Compound; Case; Functional; Energy of the optimised cation relative to the vertically ionised molecule [eV]
gaseous Sn(dmamp); name: (1-dimethylamino-2-methyl-2-propoxo)tin; ωB97M-V//ωB97X-D3(BJ); -0.16